DFT results

Task: estimate the r²SCAN result for an O vacancy with added 2 H near the interface of HfO2/SiO2 on Si0.75Ge0.25(001) strained to Si (in a-SiO2, 0.1 Å from Si0.75Ge0.25/SiO2 interface 1 at the top Si0.75Ge0.25(001) surface) (remark: one site in one model; not checked against measurements).
Answer: binding energy (positive if bound) relative to 2 separate atoms of interstitial H 6.6 Å into the Si0.75Ge0.25 (Fermi level at the VBM of Si0.75Ge0.25) 2.62 eV, binding energy (positive if bound) relative to 2 separate atoms of interstitial H 6.6 Å into the Si0.75Ge0.25 (Fermi level at mid-gap of Si0.75Ge0.25) 3.19 eV and binding energy (positive if bound) relative to 2 separate atoms of interstitial H 6.6 Å into the Si0.75Ge0.25 (Fermi level at the CBM of Si0.75Ge0.25) 2.66 eV